First-principles data

| compound | symmetry | functional | result | measured |
|---|---|---|---|---|
| Hf₆N | P3̄1m | r2SCAN | formation energy per atom -0.6 eV per atom | - |
| Y₃Sb₂Te | Immm | r2SCAN+rVV10 | bulk modulus B 67 GPa | - |
| Ge₂Se₃ | P2₁/c | optB86b-vdW | net spin moment 0.0 μB/atom | - |
| zinc telluride (ZnTe) | F4̄3m | r2SCAN | electronic contribution to the dielectric constant from r2SCAN 7.88 | electronic permittivity = 7.3 (cubic, 300 K) |